DFT results

* PbHgZn2Te4 (Pmm2), neutral Pb interstitial, 32-atom cell: DFT-HSE06 largest displacement of a host atom 2.418 Å
* RuPd₇ (Fm-3m), neutral Oᵢ, 32-atom cell: DFT-r2SCAN largest displacement of a host atom 0.457 Å
* SrAg₉Zn₃ (C2/m), neutral Oᵢ, 26-atom cell: DFT-r2SCAN largest displacement of a host atom 0.260 Å
* CaInVF6 (P312), neutral Li interstitial, 27-atom cell: DFT-PBEsol largest displacement of a host atom 0.295 Å
* LaHf₂Ir₂ (I4/mmm), neutral Laᵢ, 25-atom cell: DFT-r2SCAN largest displacement of a host atom 0.632 Å
* Cs₃TeO₄F (P-43m), neutral Fᵢ, 36-atom cell: DFT-HSE06 largest displacement of a host atom 1.816 Å
* RuCu₄Al₅ (Cm), neutral Hᵢ, 30-atom cell: DFT-r2SCAN largest displacement of a host atom 0.158 Å
* Sr₂Ga₂Ge (C2/m), neutral Srᵢ, 30-atom cell: DFT-r2SCAN largest displacement of a host atom 0.679 Å
* Mg₄Co (I4/m), neutral Mgᵢ, 60-atom cell: DFT-r2SCAN largest displacement of a host atom 2.555 Å
* Cs₃PS₃ (R3m), neutral Liᵢ, 56-atom cell: DFT-HSE06 largest displacement of a host atom 0.888 Å
* H6CdI2C2N2O2 (P-1), neutral Ar interstitial, 30-atom cell: HSE06+D3 largest displacement of a host atom 1.622 Å
* La₂Cr₂CSi₂ (I4/mmm), neutral V_{Cr}, 35-atom cell: DFT-r2SCAN largest displacement of a host atom 0.168 Å